crystal	symmetry	functional	result
tetragonal Pd4AuHgAs	P4/mmm, #123	r²SCAN	mean Bader charge (Pd) -0.04 e; mean Bader charge (Au) -0.22 e; mean Bader charge (Hg) 0.18 e; mean Bader charge (As) 0.20 e
tetragonal LaY3Mn4Si4	P4mm, #99	r²SCAN	mean Bader charge (La) 1.17 e; mean Bader charge (Y) 1.50 e; mean Bader charge (Mn) 0.31 e; mean Bader charge (Si) -1.73 e
triclinic C18H13ClN2O	P-1, #2	r2SCAN+rVV10	mean Bader charge (C) 0.14 e; mean Bader charge (H) 0.12 e; mean Bader charge (O) -1.16 e; mean Bader charge (N) -1.32 e; mean Bader charge (Cl) -0.26 e
cubic RhIrCuGa	F-43m, #216	r²SCAN	mean Bader charge (Rh) -0.33 e; mean Bader charge (Ir) -0.74 e; mean Bader charge (Cu) 0.31 e; mean Bader charge (Ga) 0.76 e